First-principles data

Calculations on AgSnGaF6 [P312] with mBEEF (remark: doubtful) yield a hole conductivity effective mass (directional harmonic mean) of 4.612 m₀.